Simulation summary

Er$_3$CuAl$_3$Si$_2$ (space group P$\bar{6}$2m); r²SCAN; defect-free London length λ$_L$ calculated with r2SCAN, including the spin-orbit correction if any: 64 nm; clean-limit coherence length (r2SCAN, with any SOC correction): 1755 nm; λ$_{ep}$⟨(ħω)²⟩ in r²SCAN, including any correction for spin–orbit coupling: 264 meV²; ω$_{log}$ (r2SCAN, with any SOC correction): 20.4 meV
ScNbPd$_2$Sn$_2$ (space group R3m); r²SCAN; magnetic moment: 0.00 μ_B/atom